First-principles data

Neutral Pd on the Au site (PdAu) in Au2PdCr (P4/mmm, No. 123) (periodic cell with 32 atoms) was studied in vdW-DF2, where its density of states within about 0.4 eV of the Fermi level equals 0.714 states/eV per atom, its spin polarisation near the Fermi level equals 78.48 %, its net spin moment of the cell equals 32.57 μB and its largest spin moment on one atom equals 3.538 μB.
Sn at the Pb position (SnPb) in PbO2 (Pnma, No. 62) (substituted fraction x = 1/8) was studied in OFR2, where its density of states within about 0.4 eV of the Fermi level equals 0.503 states/eV per atom.
Within r2SCAN+SOC, IrK2Br6 (Fm-3m, No. 225) is found to have a density of states within about 0.4 eV of the Fermi level of 0.421 states/eV per atom.
Within r2SCAN+D3(BJ), Bi at the Te position (BiTe) (site 3 of 3) in Zr2HfSe3Te3 (P3m1, No. 156) (substituted fraction x = 1/12) is found to have a density of states within about 0.4 eV of the Fermi level of 0.243 states/eV per atom.